Simulation summary

Within HSE06 hybrid DFT, As3Cu4Hf4PSi2Sn2 (Fmm2) (remark: doubtful: it includes the strain energy of another functional's geometry) is found to have an enthalpy of mixing ΔH_mix from the P-4m2 end members Hf2Cu2SnSiAs2 and Hf2Cu2SnSiP2 of 2.940 meV atom⁻¹.